With HSE12s+SOC, we obtain for HgGa4Sb4Se in R3m a computed largest energy gap near the Fermi level of 0.363 eV and a computed HOMO-LUMO energy gap ΔEHL of 0.363 eV.

Calculations on ordered WGe0.5Si1.5 in P2_1/m with PBEsol yield a θD from elastic constants of 574.1 K.